Calculated properties

- Ag2 Na1 Te2 Tl1 in P-3m1: r2SCAN+rVV10 volume 27.4 Å^3/atom
- Zr6Pb2O in P4/mnc: r²SCAN volume 20.5 Å^3/atom
- Ca1 La1 Mn1 O6 Ti1 in Pc: r2SCAN+U volume 11.7 Å^3/atom
- F4 Li1 Mg1 Na1 in Imma: r²SCAN volume 11.7 Å^3/atom
- La2 Pu1 S3 in P-3m1: r²SCAN volume 24.6 Å^3/atom
- Al2 Ir1 Rh1 in P4/mmm: r²SCAN volume 13.3 Å^3/atom
- As2 Cu1 Hf6 in P-62m: r²SCAN volume 18.9 Å^3/atom
- CoIr3 in P63/mmc: r²SCAN volume 13.6 Å^3/atom
- Be2 Cl8 Cs1 Sb1 in R-3: r2SCAN+rVV10 volume 25.2 Å^3/atom
- P2 Ra1 Si2 in P42mc: r²SCAN volume 24.4 Å^3/atom
- Ac1 Br6 K3 in P21/c: r2SCAN+rVV10 volume 37.4 Å^3/atom
- Zr2CrCoIr2Al2 in P-4m2: r²SCAN volume 15.5 Å^3/atom
- Y5Pt2In in I4/mcm: r²SCAN volume 26.1 Å^3/atom
- Ir4 La1 Si2 in P42/mnm: r²SCAN volume 16.3 Å^3/atom
- Ca3Cu in P4/mmm: r²SCAN volume 31.8 Å^3/atom
- Ra2CdGe2O7 in P-421m: r²SCAN volume 18.1 Å^3/atom
- F11 Np2 Sr1 in Ibam: r2SCAN+U volume 18.1 Å^3/atom
- Cu5Au2Al2 in C2/m: r²SCAN volume 13.8 Å^3/atom
- In3 Pt1 Rh2 in P-3m1: r²SCAN volume 16.9 Å^3/atom
- Co3 Mg1 O14 P4 in P21/c: r2SCAN+U volume 10.7 Å^3/atom
- Al1 Sc1 Zn1 Zr1 in P4mm: r²SCAN volume 18.7 Å^3/atom
- Cu3 S2 in P-421m: r²SCAN volume 15.3 Å^3/atom
- Ca1 Ga6 Zn1 in P4/mmm: r²SCAN volume 19.1 Å^3/atom
- Ag1 Cu5 F12 in P-1: r²SCAN volume 12.0 Å^3/atom